Calculated properties

| compound | space group | functional | Reuss bulk modulus at 300 K by PBEsol [GPa] |
|---|---|---|---|
| CsPaSe3 | Pm-3m | PBEsol, Reuss's bound at 300 K | 56 |